Within DFT (PBEsol), TlBr (Pm-3m) (on the lattice of TlCl) is found to have a birefringence (n_e − n_o) of 0.000.
Within DFT (PBEsol), tetragonal CaTiO₃ (calcium titanate) (P4mm) (remark: doubtful) is found to have a birefringence (n_e − n_o) of -0.131. When CaTiO3 (perovskite, orthorhombic, Pnma) is measured, the size of the birefringence is 0.002 (single crystal, at 589 nm).